Simulation summary

ωB97X-D3(BJ) predicts that the pre-reactive complex in the gas-phase reaction of ZrCl4 with (CH3)2NNH2 forming Zr(CH3N(CH3)NH)Cl3 and HCl (in the singlet electronic state) has a Zr-Cl distance (bond that the reaction breaks) of 2.41 Å, a Zr-Cl Mayer bond order (bond that the reaction breaks) of 0.91, a H-N distance (bond that the reaction breaks) of 1.01 Å, a H-N Mayer bond order (bond that the reaction breaks) of 0.94, a Zr-N distance (bond that the reaction forms) of 2.36 Å and a Zr-N Mayer bond order (bond that the reaction forms) of 0.66.
ωB97X-D3(BJ) predicts that the homogeneous gas-phase protolytic reaction between Zr(NH2)Cl3 and NH3 producing Zr(NH2)2Cl2 and HCl has a Zr-Cl distance (reacting bond in the first reactant) of 2.34 Å, a Zr-Cl Mayer bond order (reacting bond in the first reactant) of 1.06, a Hirshfeld charge on the Zr in the first reactant of 0.68 e, a H-N distance (reacting bond in the second reactant) of 1.01 Å and a H-N Mayer bond order (reacting bond in the second reactant) of 1.00.